Li3Mg3Ag2 (Amm2) by PBEsol → average DOS within approximately ±0.4 eV of the Fermi level 0.354 states/eV per atom
MnP-type PtGe (Pnma), (010) surface, 7.5 Å film by WC → average DOS within approximately ±0.4 eV of the Fermi level 0.484 states/eV per atom
Si4C3Sn (P3m1) by rSCAN → average DOS within approximately ±0.4 eV of the Fermi level 0.121 states/eV per atom
Zr10Al6O (P-31m) by r²SCAN → average DOS within approximately ±0.4 eV of the Fermi level 0.804 states/eV per atom
CoNiSi4 (C2/m) by LDA → average DOS within approximately ±0.4 eV of the Fermi level 0.189 states/eV per atom
ordered SnS1.5Te0.5 (P3m1), Bi_Te, 1 of 4 replaced by PBE+D3(BJ) → average DOS within approximately ±0.4 eV of the Fermi level 0.288 states/eV per atom
Ba2TaSnO6 (Fm-3m) by PBE → average DOS within approximately ±0.4 eV of the Fermi level 0.175 states/eV per atom, Voigt–Reuss–Hill shear modulus 63.89 GPa, Hill Young's modulus E_H 163.3 GPa, maximum zone-centre phonon frequency ω_max of the modelled cell 740.0 cm⁻¹, ν_H 0.278, polycrystalline longitudinal elastic wave velocity v_l 5.389 km s⁻¹
Ca2Mg3In (R-3m), Sn substituting for Mg, 1 in 12 by PBEsol → average DOS within approximately ±0.4 eV of the Fermi level 0.581 states/eV per atom
Pt3Al7 (Im-3m), Ge_Al (4-fold site), 7.14% Ge substitution by r²SCAN (remark: doubtful) → average DOS within approximately ±0.4 eV of the Fermi level 0.216 states/eV per atom
PbGe11 (P3m1), neutral v_Ge (site 5 of 11), 48-atom simulation cell by TPSS → average DOS within approximately ±0.4 eV of the Fermi level 0.156 states/eV per atom
Y3Ni2PdAl3 (P-6) by r²SCAN → average DOS within approximately ±0.4 eV of the Fermi level 0.654 states/eV per atom, alloy formation enthalpy from the P-62m parent compounds YNiAl and YPdAl -10.87 meV/atom
cubic perovskite BaMoO3 (Pm-3m), N substituting for O, 16.7% N by SCAN → average DOS within approximately ±0.4 eV of the Fermi level 0.352 states/eV per atom
TiMoTe4 (P-6m2), I_Te (next to 3 Mo), 1 of 16 replaced by LDA → average DOS within approximately ±0.4 eV of the Fermi level 0.469 states/eV per atom
Hf2Ta3NbC6 (Pm), neutral v_Hf (site 2 of 2), 24-atom simulation cell by r²SCAN → average DOS within approximately ±0.4 eV of the Fermi level 0.243 states/eV per atom
ordered Ta0.5Nb0.5Ru3 (C2/m) by PW91 → average DOS within approximately ±0.4 eV of the Fermi level 1.050 states/eV per atom
rock-salt zinc telluride (Fm-3m) by PBE (remark: doubtful) → average DOS within approximately ±0.4 eV of the Fermi level 0.423 states/eV per atom